Computed values

cubic zinc(II) sulfide, silver atom occupying a zinc lattice site adjacent to a vacant zinc site, ground-state structure at each charge state q by HSE06 hybrid DFT (remark: the pair may not be bound; an unsure charge correction; not checked against measurements) => pressure coefficient of the (-2/-3) charge transition level with respect to the valence band edge 11 meV/GPa, pressure coefficient of the depth of the (-2/-3) charge transition level below the conduction band edge 52 meV/GPa
α-quartz silicon(IV) oxide, germanium atom occupying a silicon lattice site adjacent to a copper interstitial, ground-state structure at each charge state q by HSE06 hybrid DFT (remark: energies and stresses disagree on it; not checked against measurements) => pressure coefficient of the (+2/+1) charge transition level with respect to the valence band edge 62 meV/GPa, pressure coefficient of the depth of the (+2/+1) charge transition level below the conduction band edge 43 meV/GPa
rhombohedral LaAlO3 (R-3c), N on O's site next to Si on Al's site, in its lowest form at each charge by DD-r²SCAN (remark: rough, as the host's stress is far from linear; not checked against measurements) => pressure coefficient of the (+1/0) charge transition level with respect to the valence band edge -4 meV/GPa, pressure coefficient of the depth of the (+1/0) charge transition level below the conduction band edge -5 meV/GPa